Computed values

crystal  space group  system  theory  remark  result
MgInAlS4  #156  -  r2SCAN+rVV10  -  bulk elastic modulus 41 GPa
Cd4TeSe3  #121  temperature: 300  r2SCAN+rVV10  -  maximum directional lattice thermal conductivity at room temperature from the Boltzmann transport equation with r2SCAN 3.87 W/m·K; direction-averaged phonon thermal conductivity of the isotopically pure crystal at room temperature from the Boltzmann transport equation with r2SCAN 3.89 W/m·K; Γ_4ph/Γ_total of heat-carrying phonons at room temperature (r2SCAN, BTE) 30.6 %; phonon MFP at 50% of cumulative κL at room temperature from the Boltzmann transport equation with r2SCAN 131.9 nm; κ_lat along the a axis at room temperature from the phonon Boltzmann equation in r2SCAN 3.87 W/m·K; BTE-calculated b-direction phonon thermal conductivity κph at room temperature in r2SCAN 3.87 W/m·K
Ba2TiOF6  #9  -  r2SCAN+U+rVV10  -  density ρ 4.98 g/cm^3; decomposition energy (negative if stable) 5 meV/atom
Ho5GaS4  #87  -  DFT-r2SCAN  -  bulk elastic modulus 91 GPa
CaCd(CO3)2  #148  -  Boltzmann equation in r2SCAN  -  fractional contribution of intermode tunnelling to κph at room temperature from the phonon Boltzmann equation in r2SCAN 11.48 %; anisotropy factor κ_lat(max)/κ_lat(min) at room temperature from the BTE with the r2SCAN meta-GGA 1.18; worst-direction phonon thermal conductivity kph at room temperature (Boltzmann transport, r2SCAN) 2.87 W/m·K; mean phonon Γ/ω at room temperature (r2SCAN BTE) 3.32 %; directionally averaged lattice contribution to the thermal conductivity at room temperature (DFT, r2SCAN) 3.22 W/m·K
LiTiVO4  #78  -  r2SCAN+U  -  average volume per atom 10.4 Å3/atom
Cd2Ru2O7  #227  (111)-oriented surface  DFT-r2SCAN  may be polar  surface energy per unit area 1.23 J/m2
MgZnTi2O6  #146  -  DFT-r2SCAN  -  formation energy -2.96 eV/atom